DFT results

## D03 Fe3Ge, Si_Ge defect, 1 out of 8
r2SCAN results
remark: doubtful
M_tot per cell: 56.23 μB

## cubic MnWTa2 in Fm-3m, (110) face, 4.4 Å thick film
HSE06 results
calculated energy band gap: 0.00 eV